When Te on As's site in cubic BAs in F-43m is calculated with DD-RSH-CAM + a hydrogenic model with r2SCAN's band mass (remark: this method missed its lab check), the (+/0) CTL above the VBM is 1.75 eV and the (+/0) CTL below the CBM is 0.05 eV.